Simulation summary

monoclinic HfO2 (P21/c), Ca on Hf's site next to W on Hf's site, charge -2, spin 1, about C1 symmetry, nucleus: O with 2 Hf at 2.04 to 2.09 Å and 1 W at 2.07 Å, 2.07 Å from the atom with the most spin; r2SCAN on HSE06 geometries (remark: in a test radical the isotropic part was over 25% off the all-electron value); ¹⁷O A_iso -1.97 MHz; A_dip(¹⁷O) (A∥ = A_iso + 2A_dip) -2.48 MHz
alpha-quartz SiO2, Ga-Zr pair (Ga_Si–Zr_Si), charge 0, spin 1/2, about C1 symmetry, nucleus: O with 1 Ga at 1.93 Å and 1 Zr at 2.05 Å, with the most spin; PBEsol on HSE06 geometries (remark: HSE06, which gave the structure, may spread the hole too far); ¹⁷O A_iso -20.9 MHz; A_dip(¹⁷O) (A∥ = A_iso + 2A_dip) -87.9 MHz; ¹⁷O quadrupole coupling constant -9.63 MHz; net spin within the atom's Voronoi cell 0.608 electrons